uncovered (110) face of molybdenum, band of the Mo-N stretch of NH2 bonded to Mo and N (mixed with the skeletal bend at NH bonded to two Mo and N; antisymmetric Mo-N stretch of NH bonded to two Mo and N; one mode per cell) at the reacting site after the step N2H4 → NHNH2* + H* (N2H4 dissociates at a bond to H), 1.1 nm² cell by rev-vdW-DF2 (remark: such values missed their lab check in r2SCAN+rVV10; the product may have lower forms) => harmonic wavenumber 397 cm-1
hydroxylated α-cristobalite SiO2(101) (single silanols, 4.9 OH/nm²), band of the Hf-Cl stretch of Cl bonded to Hf (the higher in wavenumber of 2 such; one mode per cell) at the reacting site after the step O-HfCl3* + MeOH → O-HfCl2(OMe)* + HCl (earlier: HfCl4 binds at O-H and loses Cl as HCl), 1.6 nm² cell by rev-vdW-DF2 (remark: such values missed their lab check in r2SCAN+rVV10; the product may have lower forms; less sure, as it couples to atoms that were held) => harmonic wavenumber 360 cm-1
hydroxyl-terminated monoclinic HfO2(-111) with 2.3 terminal and 2.3 bridged OH per nm², band of the Hf-O stretch of OH bonded to Hf (one mode per cell) at the reacting site before the step O-H* + TaCl5 → O-TaCl4* + HCl, 1.3 nm² cell by GGA-PBEsol (remark: such values missed their lab check in r2SCAN+rVV10; less sure, as it couples to atoms that were held) => harmonic wavenumber 513 cm-1
2H-WSe2 in P63/mmc, No. 194, niobium–oxygen complex (NbW–OSe), 2H polytype, at the measured lattice, charge -1, Cs symmetry, local vibrational mode: the highest of 5 by HSE => harmonic wavenumber 534 cm-1
otherwise H-passivated (110) surface of Si, band of the bend of SiH bonded to two Cl and Ge (the lower in wavenumber of 2 such; one mode per cell) at the reacting site after the step SiHCl3(g) → SiHCl2* + Cl* (at two bonded surface atoms (bare Ge and bare Ge)), 1.3 nm² cell by GGA-PBEsol (remark: the product may have lower forms) => harmonic wavenumber 698 cm-1
(0001)-oriented α-Al2O3 with a hydroxylated surface (15.3 bridging OH sites/nm²), band of the rock of CH3 bonded to O (4 modes per cell) at the reacting site after the step O-H* + SiPh(OMe)3 → O-SiPh(OMe)2* + MeOH, 1.4 nm² cell by r2SCAN+rVV10 (remark: such values missed their lab check in r2SCAN+rVV10; the product may have lower forms) => harmonic wavenumber (intensity-weighted mean) 1201 cm-1, harmonic wavenumber with D in place of H 927 cm-1
amorphous InGaZnO4 with 6.9 OH/nm², band of the bend of OH bonded to Ga (the higher in wavenumber of 2 such; one mode per cell) at the reacting site after the step O-ZrCl3* + H2O → O-ZrCl2(OH)* + HCl (earlier: ZrCl4 binds at O-H and loses Cl as HCl), 1.2 nm² cell by rev-vdW-DF2 (remark: such values missed their lab check in r2SCAN+rVV10; one small patch, and a learned potential made the glass; other bonds also changed, which the equation doesn't show; the product may have lower forms) => harmonic wavenumber 930 cm-1
bare (110) surface of InP, band of the antisymmetric Mo-O stretch of O bonded to In and Mo (one mode per cell) at the reacting site after the step MoO2Cl2 → MoO2Cl* + Cl*, 1.5 nm² cell by rev-vdW-DF2 (remark: the product may have lower forms) => harmonic wavenumber 846 cm-1
molybdenite (MoS2) in P63/mmc, No. 194, nitrogen–titanium complex (NS–TiMo), 2H polytype, at the measured lattice, charge -1, Cs symmetry, local vibrational mode: the highest of 5 by RPBE => harmonic wavenumber 604 cm-1
wurtzite GaN in P63mc, Na on Ga's site, charge -1, Cs but nearly C3v symmetry, local vibrational mode: the 7th highest of 8, mostly of atoms other than the defect's Na, in a phonon gap by r²SCAN (remark: its lab check passed, but had no case like this; a nearby empty level may soften the modes too much) => harmonic wavenumber 499 cm-1
A-type La2O3, aluminum–zirconium complex (AlLa–ZrLa), charge +1, C1 but nearly Cs symmetry, local vibrational mode: the 3rd highest of 4 found about its light atoms by RPBE at r2SCAN's lattice (remark: its lab check passed, but had no case like this) => harmonic wavenumber 631 cm-1
uncovered (0001) face of ruthenium, band of the umbrella of CH3 bonded to N (2 modes per cell) at the reacting site before the step SiMe3* → SiMe2* + Me* (earlier: SiMe3(NMe2) dissociates at its bond to NMe2), 1.0 nm² cell by r2SCAN+rVV10 (remark: such values missed their lab check in r2SCAN+rVV10) => harmonic wavenumber (intensity-weighted mean) 1448 cm-1, harmonic wavenumber with D in place of H 1059 cm-1
hydroxylated m-ZrO2(001) with 7.5 bridging OH/nm², band of the rock of CH3 bonded to Si (the highest in wavenumber of 3 such; 3 modes per cell) at the reacting site after the step O-H* + SiMe3(NMe2) → O-SiMe3* + HNMe2, 1.1 nm² cell by GGA-PBEsol (remark: such values missed their lab check in r2SCAN+rVV10; the product may have lower forms) => harmonic wavenumber (intensity-weighted mean) 823 cm-1
β-phase Si3N4 (0001) surface with areal densities of 6.0 NH2/nm² and 6.0 NH/nm², loss peak (mostly the scissor of NH2 bonded to Si) in the infrared difference spectrum (after less before, reacting groups only, field normal to the surface, 20 cm-1 line width) of the step N-H* + SiMe3Cl → N-SiMe3* + HCl, 1.5 nm² cell by r2SCAN+rVV10 (remark: such values missed their lab check in r2SCAN+rVV10; the product may have lower forms) => harmonic wavenumber 1530 cm-1
zinc-blende GaAs in F-43m, N on As's site next to Se on As's site, charge +1, Cs symmetry, local vibrational mode: the 2nd highest of 3 by PBEsol at r2SCAN's lattice => harmonic wavenumber (64-site cell, one k-point) 446 cm-1
4H-SiC in P63mc, No. 186, phosphorus–nitrogen complex (P_Si–N_i), 4H polytype, charge +1, C1 symmetry, local vibrational mode: the highest of 4, mainly a stretch of C-N by r²SCAN => harmonic wavenumber 1366 cm-1, harmonic wavenumber (¹⁵N in place of ¹⁴N at the defect's N) 1344 cm-1, harmonic wavenumber (¹³C in place of ¹²C at a C 1.36 Å from the defect's N) 1338 cm-1
uncovered (111) face of iridium, band of the twist of CH2 bonded to two C (mixed with the wag of CH2 bonded to C and Ir; the higher in wavenumber of 2 such; one mode per cell) at the reacting site after the step Ru(EtCp)2 → C14H17Ru* + H* (Ru(EtCp)2 dissociates at a C-H bond of an ethyl's CH3), 1.0 nm² cell by r2SCAN+rVV10 (remark: such values missed their lab check in r2SCAN+rVV10; the product may have lower forms) => harmonic wavenumber 1211 cm-1
Ge-I, carbon–sulfur complex (CGe–SGe), at the measured lattice, charge 0, C3v symmetry, local vibrational mode: the highest of 2, 2-fold degenerate by r²SCAN => harmonic wavenumber 680 cm-1, harmonic wavenumber (64-site cell, one k-point) 693 cm-1, harmonic wavenumber (¹³C in place of ¹²C at the defect's C) 655 cm-1
(111) surface of MgO, hydroxylated with 13.1 bridging OH per nm², band of the C-H stretch of CH3 bonded to N (the 3rd highest in wavenumber of 3 such; 6 modes per cell) at the reacting site after the step O-H* + Hf(NMe2)4 → O-Hf(NMe2)3* + HNMe2, 0.9 nm² cell by GGA-PBEsol (remark: such values missed their lab check in r2SCAN+rVV10; the product may have lower forms) => harmonic wavenumber (intensity-weighted mean) 2804 cm-1
θ-TaN(0001), with a full layer of NH in the places of the next N, band of the bend of NH bonded to three Ta (the highest in wavenumber of 3 such; 3 modes per cell), 0.9 nm² cell by r2SCAN+rVV10 (remark: such values missed their lab check in r2SCAN+rVV10; an idealized termination) => harmonic wavenumber (intensity-weighted mean) 777 cm-1, harmonic wavenumber with D in place of H 641 cm-1
bixbyite In2O3, nitrogen–nitrogen complex (NO–NO), charge +1, C2 symmetry, local vibrational mode: the only one, mainly a stretch of N-N by HSE06 at r2SCAN's lattice (remark: its lab check passed, but had no case like this) => harmonic wavenumber 1075 cm-1
wurtzite AlN in P63mc, No. 186, nitrogen–nitrogen complex (N_i–N_i), charge +1, C1 symmetry, local vibrational mode: the 2nd highest of 3, shared by the defect's N and N by RPBE at r2SCAN's lattice => harmonic wavenumber 1196 cm-1